Simulation summary

We ran r2SCAN on Ir2ZrIn [I4/mmm, no. 139] and found that its EFG tensor eigenvalue Vzz for Ir is 7.72 ×10²¹ V/m², its iridium electric field gradient (EFG) asymmetry parameter is 0.00, its size of the Ir NMR quadrupolar coupling CQ is 152 MHz and its highest-frequency Ir NQR line is 76.2 MHz.